{"formula": "FeRb2Se2", "sg": "Ibam, no. 72", "xc": "r2SCAN+rVV10", "remark": "doubtful: it includes the strain energy of another functional's geometry", "E_form [eV atom⁻¹]": -1.04}